First-principles data

- Nb (space group Im-3m, no. 229), Nb-site Al impurity at the screw dislocation (b = 1/2⟨111⟩), b = 1/2⟨111⟩, line direction ⟨111⟩, defect spacing of 8.5 Å along the line: PBEsol nearest-neighbor distance of Al at the dislocation core 2.74 Å, Löwdin charge on Al at the dislocation core -0.58 e, distance of the lowest-energy site from the dislocation core centre 3.2 Å, ΔV/V (Voronoi) of its most favorable site in the clean core 0.8 %